formula, symmetry, case, functional, result
V3W3Cr2, -, "thin (010)-oriented layer, ~8 Å slab cut parallel to {110} of the tetragonal parent structure, with Mo occupying the outermost V sites", PBEsol, density of states within about 0.2 eV of the Fermi level 0.804 states/eV per atom
SrPdNiZn(11-20) surface, #160, film thickness 8.5 Å, r2SCAN, density of states within about 0.2 eV of the Fermi level 0.455 states/eV per atom
SrNi4Sn2, -, "thin (101)-oriented layer, thickness ≈ 8 Å", HISS, density of states within about 0.2 eV of the Fermi level 0.362 states/eV per atom
ThCr2Si2-type BaRu2As2, #139, -, rev-vdW-DF2, density of states within about 0.2 eV of the Fermi level 0.385 states/eV per atom
Ti3Co, Imm2, "(100) surface, 8.6 Å film", PBEsol, density of states within about 0.2 eV of the Fermi level 1.449 states/eV per atom
NiAu5In4(110) surface, #12, film thickness 11.8 Å, HISS, density of states within about 0.2 eV of the Fermi level 0.331 states/eV per atom
MoVC2, P-3m1, -, HLE17, density of states within about 0.2 eV of the Fermi level 0.922 states/eV per atom; mean Fermi velocity 2.520 10⁵ m/s
MgZrSb, #129, -, HSE12+SOC, density of states within about 0.2 eV of the Fermi level 0.193 states/eV per atom